Simulation summary

formula & symmetry & lab value & functional & result \\
\hline
LuTaSe4 & P2/c, #13 & - & MACE-MPA-0 (machine-learned potential) & energy of formation -1.02 eV/atom \\
zinc metatitanate & I4/mcm, #140 & ZnTiO3 (R-3): band gap 3.06 eV & TASK & calculated band gap 3.02 eV \\